Calculated properties

pre-reaction complex of the gas-phase ligand exchange MoI$_{4}$ + Al(CH$_{3}$)$_{3}$ → Mo(CH$_{3}$)I$_{3}$ + Al(CH$_{3}$)$_{2}$I, in the S = 1 spin state
functional: ωB97X-D3(BJ)
distance between the Al and I atoms that become bonded in the reaction: 2.92 Å
aluminum-iodine bond order from Mayer analysis for the bond that the reaction forms: 0.24

ligand-exchange intermediate for MoO$_{2}$I$_{2}$(g) + AlH$_{3}$(g) → MoH(O)$_{2}$I(g) + AlH$_{2}$I(g), 2S+1 = 1, both reactant-side and product-side bonds present
functional: ωB97X-D3(BJ)
distance between the Al and I atoms that become bonded in the reaction: 2.58 Å
aluminum-iodine bond order from Mayer analysis for the bond that the reaction forms: 0.68